MACE-MPA-0 (machine-learned potential) gives Ca2Ir4InGe3 in P-4m2 an elastic constant C44 of 29.55 GPa, a Poisson's ratio (Hill average) of 0.377, a longitudinal speed of sound in a polycrystal of 3.948 km/s, a transverse speed of sound in a polycrystal of 1.753 km/s and an elastic Debye temperature of 220.4 K.
rigid-ion Morse (force field) predicts that SrLi2O2 in I41/amd has an elastic constant C44 of 20.19 GPa, a Poisson's ratio (Hill average) of 0.304, a longitudinal speed of sound in a polycrystal of 5.512 km/s, a transverse speed of sound in a polycrystal of 2.924 km/s and an elastic Debye temperature of 404.9 K.
PET-OMat-S (machine-learned potential) predicts that Sc5GaTe4 in I4/m has an elastic constant C44 of 20.23 GPa, a Poisson's ratio (Hill average) of 0.285, a longitudinal speed of sound in a polycrystal of 4.288 km/s, a transverse speed of sound in a polycrystal of 2.351 km/s and an elastic Debye temperature of 266.9 K.
PET-OMat-S (machine-learned potential) predicts that Mg3Cd2HgSe6 in P3m1 has an elastic constant C44 of 14.06 GPa, a Poisson's ratio (Hill average) of 0.344, a longitudinal speed of sound in a polycrystal of 3.701 km/s, a transverse speed of sound in a polycrystal of 1.803 km/s and an elastic Debye temperature of 197.3 K.
MACE-MPA-0 (machine-learned potential) gives scheelite-type CaWO4 an elastic constant C44 of 14.43 GPa, a Poisson's ratio (Hill average) of 0.413, a longitudinal speed of sound in a polycrystal of 3.847 km/s, a transverse speed of sound in a polycrystal of 1.480 km/s and an elastic Debye temperature of 208.9 K. When it is measured, the C44 is 34 GPa (single crystal, 293 K), the Poisson's ratio is 0.299 (tetragonal, 293 K, Hill average of measured adiabatic single-crystal elastic constants), the longitudinal speed of sound is 4.553 km/s (tetragonal, 295 K, Hill average of measured adiabatic single-crystal elastic constants), the transverse speed of sound is 2.466 km/s (tetragonal, 293 K, Hill average of single-crystal elastic constants) and the Debye temperature is 349.5 K (tetragonal, 293 K, from elastic constants, Hill average of single-crystal elastic constants).
MACE-MPA-0 (machine-learned potential) predicts that Ti2MnPt2CuMg2 in P-4m2 has an elastic constant C44 of 77.30 GPa, a Poisson's ratio (Hill average) of 0.348, a longitudinal speed of sound in a polycrystal of 4.476 km/s, a transverse speed of sound in a polycrystal of 2.163 km/s and an elastic Debye temperature of 291.7 K.
HSE predicts that RbKZnTe in F-43m has an elastic constant C44 of 10.41 GPa, a Poisson's ratio (Hill average) of 0.249, a longitudinal speed of sound in a polycrystal of 2.690 km/s, a transverse speed of sound in a polycrystal of 1.556 km/s and an elastic Debye temperature of 152.6 K.
PET-MAD-S 1.6 (machine-learned potential) predicts that Ti3NbC2N2 in R-3m has an elastic constant C44 of 192.3 GPa, a Poisson's ratio (Hill average) of 0.234, a longitudinal speed of sound in a polycrystal of 9.030 km/s, a transverse speed of sound in a polycrystal of 5.324 km/s and an elastic Debye temperature of 810.6 K.
SevenNet-0 (machine-learned potential) gives Pb2B2SiO7 in P-421m an elastic constant C44 of 45.64 GPa, a Poisson's ratio (Hill average) of 0.307, a longitudinal speed of sound in a polycrystal of 5.575 km/s, a transverse speed of sound in a polycrystal of 2.944 km/s and an elastic Debye temperature of 429.2 K.
GGA-PBEsol gives Ni3AuC in Pm-3m (in the Ni3AuO lattice) an elastic constant C44 of 43.96 GPa, a largest spin moment on one atom of 0.174 μB, a Poisson's ratio (Hill average) of 0.371, a longitudinal speed of sound in a polycrystal of 5.057 km/s, a transverse speed of sound in a polycrystal of 2.289 km/s and an elastic Debye temperature of 344.6 K.
r²SCAN predicts that CaP2GeO6 in R-3 (remark: doubtful: the cell's symmetry or starting geometry may have kept it from a lower structure) has an elastic constant C44 of 30.73 GPa.
PET-OMAD-S (machine-learned potential) predicts that Rb2SnBr2I2 in I4/mmm (in the Rb2GeBr2I2 lattice) has an elastic constant C44 of 0.44 GPa and a Poisson's ratio (Hill average) of 0.393.